Simulation summary

We ran r2SCAN + SOC on NaTl3Be2F8 [P-3m1] and found that its valence spin splitting is 0.00 meV, its valence spin splitting coefficient α is 0.00 eV Å, its conduction spin splitting is 0.00 meV and its conduction spin splitting coefficient α is 0.00 eV Å.
When SrCa2SnS4 [P2/m] is calculated with r2SCAN + SOC, the valence spin splitting is 0.00 meV, the valence spin splitting coefficient α is 0.00 eV Å, the conduction spin splitting is 0.00 meV and the conduction spin splitting coefficient α is 0.00 eV Å.
We ran r2SCAN + SOC on SrRhF5 [P21/c] and found that its valence spin splitting is 0.00 meV, its valence spin splitting coefficient α is 0.00 eV Å, its conduction spin splitting is 0.00 meV and its conduction spin splitting coefficient α is 0.00 eV Å.
When ReS2O9Cl [P-1] is calculated with r2SCAN + SOC, the valence spin splitting is 0.00 meV, the valence spin splitting coefficient α is 0.00 eV Å, the conduction spin splitting is 0.00 meV and the conduction spin splitting coefficient α is 0.00 eV Å.
We ran r2SCAN + SOC on Ba2Zn7F18 [P-1] and found that its valence spin splitting is 0.00 meV, its valence spin splitting coefficient α is 0.00 eV Å, its conduction spin splitting is 0.00 meV and its conduction spin splitting coefficient α is 0.00 eV Å.
When TlAg2GaF6 [R-3] is calculated with r2SCAN + SOC, the valence spin splitting is 0.00 meV, the valence spin splitting coefficient α is 0.00 eV Å, the conduction spin splitting is 0.00 meV and the conduction spin splitting coefficient α is 0.00 eV Å.
When CsBiF6 [R-3] is calculated with r2SCAN + SOC, the valence spin splitting is 0.00 meV, the valence spin splitting coefficient α is 0.00 eV Å, the conduction spin splitting is 0.00 meV and the conduction spin splitting coefficient α is 0.00 eV Å.
When RaVN2 [Cmce] is calculated with r2SCAN + SOC, the valence spin splitting is 0.00 meV, the valence spin splitting coefficient α is 0.00 eV Å, the conduction spin splitting is 0.00 meV and the conduction spin splitting coefficient α is 0.00 eV Å.
When C6H5F [P4_32_12] is calculated with r2SCAN + SOC, the valence spin splitting is 0.00 meV and the conduction spin splitting is 0.00 meV.
We ran r2SCAN + SOC on ordered Cs0.25Rb0.75H [I4/mmm] and found that its valence spin splitting is 0.00 meV, its valence spin splitting coefficient α is 0.00 eV Å, its conduction spin splitting is 0.00 meV and its conduction spin splitting coefficient α is 0.00 eV Å.
We ran r2SCAN + SOC on C18H14N4O6Zn [P-1] and found that its valence spin splitting is 0.00 meV, its valence spin splitting coefficient α is 0.00 eV Å, its conduction spin splitting is 0.00 meV and its conduction spin splitting coefficient α is 0.00 eV Å.
We ran r2SCAN + SOC on C12H13ClO4 [P-1] and found that its valence spin splitting is 0.00 meV, its valence spin splitting coefficient α is 0.00 eV Å, its conduction spin splitting is 0.00 meV and its conduction spin splitting coefficient α is 0.00 eV Å.
We ran r2SCAN + SOC on scheelite-type scandium vanadate and found that its valence spin splitting is 0.00 meV, its valence spin splitting coefficient α is 0.00 eV Å, its conduction spin splitting is 0.00 meV and its conduction spin splitting coefficient α is 0.00 eV Å.
When RbLuSiS4 [Pnma] is calculated with r2SCAN + SOC, the valence spin splitting is 0.00 meV, the valence spin splitting coefficient α is 0.00 eV Å, the conduction spin splitting is 0.00 meV and the conduction spin splitting coefficient α is 0.00 eV Å.
When C20H31N8O11V3Zn2 [P1] is calculated with r2SCAN + SOC, the valence spin splitting is 0.00 meV and the conduction spin splitting is 0.00 meV.
When trirutile LiNbWO6 is calculated with r2SCAN + SOC, the valence spin splitting is 0.00 meV, the conduction spin splitting is 0.00 meV and the conduction spin splitting coefficient α is 0.07 eV Å.
We ran r2SCAN + SOC on AgPSe3 [C2/m] and found that its valence spin splitting is 0.00 meV, its valence spin splitting coefficient α is 0.00 eV Å, its conduction spin splitting is 0.00 meV and its conduction spin splitting coefficient α is 0.00 eV Å.
When ordered CaGe0.5Si0.5N2 [I-4] is calculated with r2SCAN + SOC, the valence spin splitting is 0.00 meV and the conduction spin splitting is 0.00 meV.
We ran r2SCAN + SOC on PbAcCuS3 [P2_1/m] and found that its valence spin splitting is 0.00 meV, its valence spin splitting coefficient α is 0.00 eV Å, its conduction spin splitting is 0.00 meV and its conduction spin splitting coefficient α is 0.00 eV Å.
We ran r2SCAN + SOC on C14H6N2O4 [P-1] and found that its valence spin splitting is 0.00 meV, its valence spin splitting coefficient α is 0.00 eV Å, its conduction spin splitting is 0.00 meV and its conduction spin splitting coefficient α is 0.00 eV Å.
We ran r2SCAN + SOC on KMg3AlSi3O10(OH)2 [P1] and found that its valence spin splitting is 0.00 meV and its conduction spin splitting is 0.00 meV.
When C6H8Ag5N3O11S2 [C2/m] is calculated with r2SCAN + SOC, the valence spin splitting is 0.00 meV, the valence spin splitting coefficient α is 0.00 eV Å, the conduction spin splitting is 0.00 meV and the conduction spin splitting coefficient α is 0.00 eV Å.
When Ra3CaSn2O6 [P-3m1] is calculated with r2SCAN + SOC, the valence spin splitting is 0.00 meV, the valence spin splitting coefficient α is 0.00 eV Å, the conduction spin splitting is 0.00 meV and the conduction spin splitting coefficient α is 0.00 eV Å.
When CaBi2O5 [C2/c] is calculated with r2SCAN + SOC, the valence spin splitting is 0.00 meV, the valence spin splitting coefficient α is 0.00 eV Å, the conduction spin splitting is 0.00 meV and the conduction spin splitting coefficient α is 0.00 eV Å.